First-principles data

RPBE//rev-vdW-DF2 gives conversion of the ring species cyclo[C(CH$_2$CH$_3$)CH$_2$CH$_2$CH$_2$CH]* to cyclo[C(CH$_2$CH$_3$)CH$_2$CH$_2$CHCH]* with release of H* onto Ru(10$\bar{1}$5) an energy barrier for the surface reaction from the adsorbed initial state of 0.23 eV and a transition-state level on the energy profile, with the gas-phase reactant as zero of -0.27 eV.